{"compound": "gas-phase reaction ZnH2 + H2S → ZnH(SH) + H2", "method": "PBE0-D3(BJ)", "magnitude of the imaginary frequency at the transition state [cm⁻¹]": 1099, "S-H distance of the breaking bond at the TS [Å]": 1.651, "Zn-H distance of the breaking bond at the TS [Å]": 1.696, "interatomic distance of the forming hydrogen-hydrogen bond in the transition structure [Å]": 1.104, "forming Zn-S bond length in the transition state [Å]": 2.481}
{"compound": "gas-phase reaction BH2(nPr) → BH3 + propene", "method": "ωB97M-V", "magnitude of the imaginary frequency at the transition state [cm⁻¹]": 133, "C-H distance of the breaking bond at the TS [Å]": 2.407, "B-C distance of the breaking bond at the TS [Å]": 1.917, "forming B-H bond length in the transition state [Å]": 1.195}
{"compound": "gas-phase reaction ZrCp2Me2 + NH3 → ZrCp2Me(NH2) + CH4", "method": "PBE0-D3(BJ)", "magnitude of the imaginary frequency at the transition state [cm⁻¹]": 1314, "N-H distance of the breaking bond at the TS [Å]": 1.308, "Zr-C distance of the breaking bond at the TS [Å]": 2.615, "forming C-H bond length in the transition state [Å]": 1.380, "forming Zr-N bond length in the transition state [Å]": 2.304}
{"compound": "gas-phase reaction Fe(acac)3 + HF → FeF(acac)2 + Hacac", "system": "acac: acetylacetonato", "method": "ωB97M-V", "remark": "a ground state's spin is unsure", "magnitude of the imaginary frequency at the transition state [cm⁻¹]": 358, "F-H distance of the breaking bond at the TS [Å]": 1.181, "Fe-O distance of the breaking bond at the TS [Å]": 2.505, "forming O-H bond length in the transition state [Å]": 1.145, "forming Fe-F bond length in the transition state [Å]": 2.092}
{"compound": "gas-phase reaction Zr(NEt2)4 + H2S → Zr(NEt2)3(SH) + HNEt2", "method": "PBE0-D3(BJ)", "magnitude of the imaginary frequency at the transition state [cm⁻¹]": 391, "S-H distance of the breaking bond at the TS [Å]": 1.496, "Zr-N distance of the breaking bond at the TS [Å]": 2.170, "forming N-H bond length in the transition state [Å]": 1.554, "forming Zr-S bond length in the transition state [Å]": 3.276}
{"compound": "gas-phase reaction Si(tBu)(NMe2)3 → SiH(NMe2)3 + Me2C=CH2", "method": "PBE0-D3(BJ)", "magnitude of the imaginary frequency at the transition state [cm⁻¹]": 657, "C-H distance of the breaking bond at the TS [Å]": 1.664, "Si-C distance of the breaking bond at the TS [Å]": 2.381, "forming Si-H bond length in the transition state [Å]": 1.596}
{"compound": "gas-phase reaction RuCp(allyl)(CO) + H2 → Ru(allyl)H(CO) + CpH", "method": "PBE0-D3(BJ)", "magnitude of the imaginary frequency at the transition state [cm⁻¹]": 752, "d‡(H···H), breaking bond [Å]": 1.532, "Ru-C distance of the breaking bond at the TS [Å]": 2.480, "forming C-H bond length in the transition state [Å]": 1.526, "forming Ru-H bond length in the transition state [Å]": 1.604}
{"compound": "gas-phase reaction CH3CHCCCH2 → CH3CCCCH + H2", "method": "PBE0-D3(BJ)", "absolute value of the TS imaginary frequency [cm⁻¹]": 1280, "shortest C-H distance in the transition state (breaking bond) [Å]": 1.542, "longest C-H distance in the transition state (breaking bond) [Å]": 1.568, "r‡(H–H), forming bond [Å]": 0.965}